Calculations on Heusler GeMnNi2 with the calculation of magnetocrystalline anisotropy (cubic symmetry alone, to second order) yield an anisotropy constant K in PBE of 0.00 MJ/m³, an anisotropy energy per magnetic atom in PBE of 0.000 meV, an anisotropy field in PBE of 0.0 T, a magnetic hardness κ in PBE of 0.00 and a bound on the energy product in PBE of 0 kJ/m³.